Computed values

Calculations on orthorhombic Y₄Se₃S in Cmmm, No. 65 with r²SCAN yield an elastic modulus c44 of 20.0 GPa, an elastic modulus c55 of 88.0 GPa and an elastic modulus c66 of 25.3 GPa.